We ran hybrid DFT (HSE06) on the N_O–Al_Ge pair in α-quartz GeO2 (charge +1, spin 1/2, about C1 symmetry, nucleus: Ge with 4 O at 1.71 to 1.77 Å, 4.21 Å from the atom with the most spin) and found that its integrated spin magnetization in the atom's Voronoi volume is 0.003 electrons, its s contribution to the site's PAW-sphere spin magnetisation is 0.001 electrons and its p-orbital spin population in the atom's PAW sphere is 0.003 electrons.

We ran rev-vdW-DF2 on SiHCl3* dissociation to SiHCl2* and Cl* on the Ni/Si-terminated NiSi(111) surface at a preadsorbed CH2CHCH2 coverage of 1.7 nm⁻² (1.16 nm² of surface per periodic cell) (remark: not checked against measurements) and found that its surface reaction energy ΔE, each adsorbate in its own cell is -1.49 eV.

When the band of the Hf-O stretch of OH bonded to Hf (mixed with the bend of OH bonded to Hf; the 3rd highest in wavenumber of 3 such; 2 modes per cell) at the reacting site before the step Hf-O-H* + AlMe3 → Hf-O-AlMe2* + CH4 (earlier: HfCl4 binds at O-H and loses Cl as HCl, then H2O replaces the grafted group's Cl with OH, releasing HCl (three times)) on SiO2(101) (α-cristobalite, 4.9 single silanols/nm²) (cell covering 1.6 square nanometres) is calculated with r²SCAN+rVV10, the mean bond distance of the stretching bonds is 2.016 Å, the k∥ (Cartesian, interatomic, along the bond) is 15.1 eV/Å² and the weight of the assigned motion in the band is 61 %.

We ran HSE06 on r²SCAN geometries on an O atom (neighbours Ga at 1.83 Å (which has 4 O), Zn at 1.98 Å (5 O), In at 2.12 Å (5 O); 3.23 Å from the defect) at an O vacancy holding one H (charge 0; as H on metal; the missing O was bonded to 1 In, 1 Ga and 1 Zn; nearest metals In at 1.9 Å, Ga at 1.9 Å, Zn at 2.3 Å, Ga at 3.5 Å and Ga at 3.7 Å) in amorphous In-Ga-Zn oxide (In:Ga:Zn = 1:4:1) (remark: not checked against measurements; a learned potential made the glass; it may ionize in a larger cell; this form is never the stable one in HSE06) and found that its ¹⁷O isotropic hfcc is -67.7 MHz, its ¹⁷O hyperfine principal value (smallest in magnitude) is -59.6 MHz, its intermediate-magnitude ¹⁷O A-tensor principal component is -60.2 MHz and its oxygen-17 principal hyperfine parameter A of largest magnitude is -83.1 MHz.